The (1 1 -1) surface of monoclinic barium neptunium niobium oxide (Ba2NpNbO6) (C2/m, no. 12) was studied in r²SCAN, where its specific surface energy equals 0.9 J m-2.

Within r²SCAN, the (0001) surface of Cu3VSe3S (R3m) (remark: may be polar) is found to have a specific surface energy of 0.6 J m-2.

Within r²SCAN, the (103) surface of Ag8Ta3Nb4SbO24 (I4/mmm) (remark: perhaps lowered by a distortion) is found to have a specific surface energy of 1.2 J m-2.

Within r²SCAN, a Chevrel-phase lead molybdenum sulfide(01-12) slab is found to have a specific surface energy of 0.5 J m-2.

The (0001) surface of rhombohedral scandium gallium oxide (Sc3GaO6) (R-3, no. 148) was studied in r²SCAN, where its specific surface energy equals 1.6 J m-2.

a cubic Sr16Co7InNb8O48(1 0 0) slab (Fm-3m, no. 225) (spin polarisation off) was studied in r²SCAN+U, where its specific surface energy equals 1.3 J m-2.

The (2 2 1) surface of cubic HoIr intermetallic (Pm-3m, no. 221) was studied in r²SCAN, where its specific surface energy equals 1.8 J m-2.

The (010) surface of Y3Pt2Zn3 (Cmcm) was studied in r²SCAN, where its specific surface energy equals 1.0 J m-2.

Within r²SCAN+rVV10, the (0 1 0) surface of orthorhombic neodymium gallium telluride (NdGaTe2) (Pmc21, no. 26) is found to have a specific surface energy of 0.6 J m-2.

Within r²SCAN+rVV10, a monoclinic MnAsSe3(0 1 1) slab (C2/m, no. 12) (remark: may be polar) is found to have a specific surface energy of 0.3 J m-2.

Within r²SCAN, the (11-21) surface of trigonal NiCuBi2 intermetallic (P-3m1, no. 164) (spin polarisation off) is found to have a specific surface energy of 0.7 J m-2.

The (01-12) surface of rhombohedral lanthanum mercury oxide (La2Hg3O6) (R-3c, no. 167) was studied in r²SCAN, where its specific surface energy equals 0.4 J m-2.

The (132) surface of Ca2Ni9Ga (Cmmm) was studied in r²SCAN, where its specific surface energy equals 1.7 J m-2.

Within r²SCAN, a monoclinic HfTeO5(1 1 0) slab (C2/c, no. 15) (remark: may be polar) is found to have a specific surface energy of 1.4 J m-2.

Within r²SCAN+rVV10, the (11-20) surface of hexagonal thallium molybdenum telluride (TlMo3Te3) (P63/m, no. 176) is found to have a specific surface energy of 0.3 J m-2.

The (102) surface of Cu2BeGeTe4 (I-4) was studied in r²SCAN+rVV10 (remark: may be polar), where its specific surface energy equals 0.6 J m-2.

The (101) surface of Sc2SbS (Pnma) was studied in r²SCAN, where its specific surface energy equals 0.9 J m-2.

The (103) surface of MgIn2SnAs4 (I-42m) was studied in r²SCAN+rVV10, where its specific surface energy equals 0.8 J m-2.

Within r²SCAN, the (0 1 0) surface of orthorhombic tungsten cobalt boride (W3CoB3) (Cmcm, no. 63) (spin polarisation off) is found to have a specific surface energy of 3.5 J m-2.

The (1 1 -2) surface of monoclinic barium rhodium fluoride (BaRhF5) (C2/c, no. 15) was studied in r²SCAN, where its specific surface energy equals 0.4 J m-2.

Within r²SCAN, the (1 1 0) surface of tetragonal terbium cobalt carbide (TbCoC) (P42/mmc, no. 131) is found to have a specific surface energy of 2.2 J m-2.

Within r²SCAN, the (1 0 1) surface of tetragonal lanthanum nickel iridium germanide (La2Ni3IrGe4) (P4mm, no. 99) (spin polarisation off) is found to have a specific surface energy of 1.4 J m-2.

The (10-12) surface of trigonal iron aluminum silicide (Fe3Al2Si) (P-3m1, no. 164) was studied in r²SCAN, where its specific surface energy equals 1.8 J m-2.

The (10-10) surface of rhombohedral Y2Ni15Cu2 intermetallic (R-3m, no. 166) was studied in r²SCAN, where its specific surface energy equals 2.2 J m-2.

The (11-1) surface of Ba2GeSb2 (P21/c) was studied in r²SCAN+rVV10, where its specific surface energy equals 0.6 J m-2.

Within r²SCAN, the (1 0 1) surface of orthorhombic niobium cobalt silicide (NbCoSi) (Pnma, no. 62) (spin polarisation off) is found to have a specific surface energy of 2.8 J m-2.

Within r²SCAN+rVV10, the (0 1 1) surface of orthorhombic Ca2PdZn2 intermetallic (Immm, no. 71) is found to have a specific surface energy of 0.9 J m-2.

Within r²SCAN+rVV10, the (1 0 0) surface of cubic rubidium lead oxide (Rb2Pb2O3) (I213, no. 199) (differently terminated) is found to have a specific surface energy of 0.7 J m-2.

Within r²SCAN, the (1 0 2) surface of orthorhombic tantalum beryllium boride (Ta4BeB3) (Amm2, no. 38) is found to have a specific surface energy of 3.7 J m-2.

a monoclinic mercurous nitrate(1 0 -3) slab (P21, no. 4) was studied in r²SCAN, where its specific surface energy equals 0.1 J m-2.

a triclinic AsTeS2(0 0 1) slab (P1, no. 1) was studied in r²SCAN, where its specific surface energy equals 0.1 J m-2.

Within r²SCAN+rVV10, the (1 0 0) surface of orthorhombic barium manganese oxide (BaMn2O4) (Pbcm, no. 57) is found to have a specific surface energy of 0.8 J m-2.